DFT results

[r2SCAN] intermetallic TaAu4 in I4/mmm, No. 139: enthalpy of formation = -0.06 eV per atom
[r2SCAN+rVV10] niobium gallium carbide (Nb4GaC3) in P6_3/mmc, No. 194: enthalpy of formation = -0.68 eV per atom
[r2SCAN] NdPt3B in P4mm: enthalpy of formation = -0.97 eV per atom
[r2SCAN+U] palladium vanadium oxide (PdV2O6) in C2/c, No. 15: enthalpy of formation = -1.91 eV per atom